Ca2TiSnO6 (Pmm2) was studied in DFT (PBE), where its hole mass (harmonic mean over directions) equals 1.671 m_e. Within rev-vdW-DF2, β-MoHg2O4 (P2_1/c) (+2.4% axial strain in the [001] direction) is found to have a hole mass (harmonic mean over directions) of 0.785 m_e. HfTiO4 (hafnium titanium oxide) (Pmmm) (+1.5% strain along [010], no Poisson relaxation) was studied in DFT (r2SCAN), where its hole mass (harmonic mean over directions) equals 2.252 m_e, its energy relative to the unstrained cell equals 3.477 meV/atom and its uniaxial stress, positive in tension equals 6.774 GPa. BiIn3O6 (bismuth indium oxide) (R3) (under biaxial strain of +2% in the (0001) plane, other dimensions fixed) was studied in DFT (PBEsol), where its hole mass (harmonic mean over directions) equals 2.403 m_e and its mean in-plane stress, positive in tension equals 7.079 GPa. Within rev-vdW-DF2, WMoTe4 (P-6m2) (+3% biaxial strain in the (0001) plane) is found to have a hole mass (harmonic mean over directions) of 1.116 m_e and a mean in-plane stress, positive in tension of 4.132 GPa. Within DFT (r2SCAN), BaCaTi2O6 (Fm-3m) (+1.5% biaxial strain in the (111) plane) (remark: doubtful: the result may have an error that comes from the set-up or the analysis) is found to have a hole mass (harmonic mean over directions) of 1.234 m_e. An atomically thin sheet of GaTe (gallium telluride) was studied in DFT (r2SCAN), where its hole mass (harmonic mean over directions) equals 1.908 m_e. SnZrMg4Si2N8 (P1) (at the lattice parameters of Mg4SnGeSi2N8) was studied in DFT (PBE), where its hole mass (harmonic mean over directions) equals 2.117 m_e.